Simulation summary

Within DFT-r2SCAN, the (010) face of InBi<sub>2</sub>O<sub>4</sub>F [C2/m] (6.8 Å thick) is found to have a γ<sub>surf</sub> of 0.79 J/m2.